First-principles data

Calculations on Sr2H2BrCl [P4mm] with r2SCAN meta-GGA (remark: doubtful: it includes the strain energy of another functional's geometry) yield a ΔH_mix relative to SrHBr (P4/nmm) and SrHCl (P4/nmm) of 6.404 meV/atom.
Calculations on In4Al3GaS3Se5 [Pm] with PET-OMAD-S+D3(BJ) (machine-learned potential) yield a G_H of 17.56 GPa, a Young's modulus (Voigt–Reuss–Hill average) of 45.32 GPa, a frequency of the highest optical mode at Γ in the computed cell of 400.0 cm-1, a ΔH_mix relative to In4Ga4S3Se5 (Pm) and In4Al4S3Se5 (Pm) of -11.91 meV/atom and a ν_VRH of 0.290.
Calculations on HfZrO4 [P2_1] with HSE06@PBE yield a calculated lowest direct bandgap of 5.702 eV.
With DFT-LDA, we obtain for the (100) surface of arsenopyrite (FeAsS) (d_slab = 15.6 Å) (remark: doubtful: the gap is so narrow that the bands may be crossed or inverted) a calculated E_g of 0.14 eV. In the lab, bulk FeAsS (P21/c) shows a band gap of 0.78 eV.
Calculations on Al3InN4 [P-43m] with DFT (PBE) yield a unit-cell parameter a of 4.558 Å.
With DFT (PBE), we obtain for Tl3Al3P3SbAs2 [P31m] (remark: doubtful: the gap is so narrow that the bands may be crossed or inverted) a calculated E_g of 0.08 eV.
With DFT (PBEsol), we obtain for SiGe5N8 [Pm] an atomic volume of 12.0 Å³/atom.
Calculations on MoSi2-type Ti2Zn [I4/mmm] with DFT (PBEsol) yield a unit-cell parameter a of 2.963 Å and a unit cell dimension c of 10.70 Å. Measurements on it find a = 3.036, c = 10.678 Å (C11_b (MoSi2 type)).